Q: What does GGA-PBEsol give for a neutral He interstitial in Y2HfP3 (P-3m1) (24-atom cell)?
A: The DOS near E_F (about ±0.4 eV) is 0.246 states/eV per atom.

Q: What does BEEF-vdW give for the (1 1 0) face of GeTe2 (I-42d) (film thickness 6.2 Å) (remark: doubtful: it includes the strain energy of another functional's geometry)?
A: The γ_surf is 0.22 J/m2.